Computed values

## amorphous silicon aluminum oxynitride (Si0.55Al0.45O1.121N0.436)
DFT-HSE06 results
remark: a learned potential made the glass
computed band gap (tail states included): 4.628 eV

## amorphous silicon yttrium aluminum oxynitride (Si0.7Y0.25Al0.05O1.212N0.426)
DFT-HSE06 results
remark: a learned potential made the glass
computed band gap (tail states included): 4.731 eV